Calculated properties

Task: estimate the rSCAN result for LiPd<sub>2</sub>Sb (Fm-3m, cubic).
Answer: density of states N(E) averaged over approximately E<sub>F</sub> ± 0.2 eV 0.381 states/eV per atom and mean Fermi speed 8.601 10⁵ m/s

Q: What does r²SCAN give for BaSmFe<sub>2</sub>O<sub>5</sub> (P4/mmm, tetragonal)?
A: The average volume per atom is 13.1 Å³ per atom.